| formula | system | theory | remark | ²⁷Al isotropic hyperfine coupling constant [MHz] | b(²⁷Al) = (A∥ − A_iso)/2 [MHz] |
|---|---|---|---|---|---|
| aluminum nitride AlN | C_N center, charge +2, spin 1/2, about Cs symmetry, nucleus: Al with 3 N at 1.85 to 1.88 Å and 1 C at 1.95 Å, 1.95 Å from the atom with the most spin | r2SCAN on HSE06 geometries | this charge is never the stable one; the ground state is unsure; the isotropic part lacks core polarization | -23.5 | -0.33 |
| alpha-Al₂O₃ | Cl_O–Vac_Al center, charge +1, spin 1/2, about C1 symmetry, nucleus: Al with 6 O at 1.82 to 2.01 Å, 1.88 Å from the atom with the most spin | PBEsol on HSE06 geometries | the ground state is unsure; the isotropic part lacks core polarization | -10.7 | 1.21 |